First-principles data

ordered In0.5Al0.5P (R3m, #160), uniaxial [11-20] strain of +2.4%
functional: LDA
harmonic average of the effective mass of holes over crystal directions: 0.245 mₑ
strain energy per atom: 4.097 meV/atom
uniaxial stress σ (positive in tension): 2.435 GPa

PdIn (Pm-3m, #221)
functional: r2SCAN
bulk elastic modulus: 132 GPa